Computed values

Crystal  System  Functional  Remark  Leading-edge position of the O K-edge XAS at σ<sub>abs</sub> = 0.25 Mb [eV]  O K-edge XAS centroid (528–548 eV) [eV]  Oxygen K-edge absorption peak energy (1st of 2 peaks) [eV]  Photon energy of O K-edge absorption peak 2 of 2 [eV]
InGaZnO<sub>4</sub> in the amorphous phase  mean spectrum of 8 random O atoms, undefected host, quenched structure no. 4, broadening width 1 eV, energies corrected to reproduce the experimental peak in ZnO  r²SCAN with half a core hole  such values missed their lab check; a learned potential made the glass  531.97  538.88  534.6  537.0